Computed values

TiMo [Cmmm] by PBEsol (remark: doubtful: it includes the strain energy of another functional's geometry) -> formation energy -0.08 eV per atom
LaAuCdCu [F-43m], at 8 GPa by vdW-DF-cx -> density of states within about 0.2 eV of the Fermi level 0.825 states/eV per atom, mean Fermi velocity 4.744 10⁵ m/s
HfWSi [P3m1] by r²SCAN -> density of states within about 0.2 eV of the Fermi level 0.434 states/eV per atom, mean Fermi velocity 3.365 10⁵ m/s, shear modulus (Hill average) 33.74 GPa, Young's modulus (Hill average) 94.72 GPa, elastic constant C11 207.3 GPa, elastic constant C12 121.5 GPa
ordered Hf0.5Zr0.5GeO4 [I-4m2] by MACE-MPA-0 (machine-learned potential) -> shear modulus (Hill average) 76.73 GPa, Young's modulus (Hill average) 203.4 GPa, elastic constant C11 329.8 GPa, elastic constant C12 75.82 GPa, elastic constant C13 137.7 GPa, elastic constant C33 415.0 GPa